First-principles data

Calculations on the (100) surface of orthorhombic intermetallic Ce₂Ni₅Cu₅ in Pmmm, No. 47 (slab: large) with RPBE yield an adsorption energy of CH3 by RPBE of 0.38 eV. Calculations on the (001) surface of tetragonal intermetallic MnCoGa in I4mm, No. 107 (slab: large) with RPBE yield an adsorption energy of CH3 by RPBE of 0.52 eV.